When CdMg3S2Te2 (Pm, monoclinic) is calculated with r2SCAN, the min. optical phonon freq. at Γ (imag. as negative) is 43.63 cm-1.